formula	symmetry	case	functional	remark	result
monoclinic PbCdSe2O6	No. 6	-	MACE-MPA-0 (machine-learned potential)	without LO-TO splitting	ω_max(Γ) 754 cm⁻¹
hexagonal cobalt monoselenide (CoSe)	No. 194	-3.6% axial strain along [0001] at fixed cross-section	PET-OMat-S (machine-learned potential)	-	lowest zone-centre optic mode frequency (negative when imaginary) 69.64 cm⁻¹
InGaSSe	P-6m2	-	SevenNet-l3i5+D3(BJ) (machine-learned potential)	-	G_VRH 13.08 GPa; Young's modulus E in the Hill approximation 34.85 GPa; second-order elastic constant C11 75.00 GPa; second-order elastic constant C12 34.65 GPa; second-order elastic constant C13 14.40 GPa; second-order elastic constant C33 48.63 GPa
InAlO3	Pm-3m	-	SevenNet-l3i5 (machine-learned potential)	-	G_VRH 85.78 GPa; Young's modulus E in the Hill approximation 224.0 GPa; second-order elastic constant C11 294.6 GPa; second-order elastic constant C12 140.9 GPa; second-order elastic constant C44 92.30 GPa; Poisson's ratio (Voigt–Reuss–Hill average) 0.306
orthorhombic Ir2RuCuAl8	No. 65	-	WC	doubtful: it includes the strain energy of another functional's geometry	E_form -0.44 eV atom⁻¹
ScAlO3	I4/mcm	-	revPBE	doubtful	directionally averaged hole effective mass (harmonic mean) 1.125 m0
cubic Li2PtGa	No. 216	-	SevenNet-l3i5 (machine-learned potential)	-	lowest zone-centre optic mode frequency (negative when imaginary) 123.7 cm⁻¹
tetragonal AgLiSe	No. 123	-	r²SCAN	-	electronic DOS in a window of about ±0.2 eV centered on the Fermi energy 0.123 states/eV per atom